Simulation summary

According to GGA-PBEsol, S₄Sc₃Y (space group Pm-3m) has a formation enthalpy of -2.00 eV per atom.

At the GGA-PBEsol level, RbIBr2 (space group R-3m) shows a formation enthalpy of -1.11 eV per atom.

According to GGA-PBEsol, Al₂CaSe₄ (space group Cccm) has a formation enthalpy of -1.20 eV per atom.

At the GGA-PBEsol level, Al₃AuCuNiY₃ (space group P-6) shows a formation enthalpy of -0.65 eV per atom.

At the PET-MAD-S 1.6 (machine-learned potential) level, Cd₂PbRb₂Se₄ (space group C2/m) shows a formation enthalpy of -1.00 eV per atom.

At the HSE level, Mo3Zn (space group Pm-3n) shows a formation enthalpy of 0.10 eV per atom.

According to BLYP, MoNi₂Ru (space group P4/mmm) has a formation enthalpy of 0.09 eV per atom.

According to HSE, Cu₂Se₂SiTe₂Zn (space group Fmm2) has a formation enthalpy of -0.41 eV per atom.